{"formula": "BaLaBS4", "sg": "No. 12", "xc": "HSE06", "calculated direct band gap [eV]": 2.992}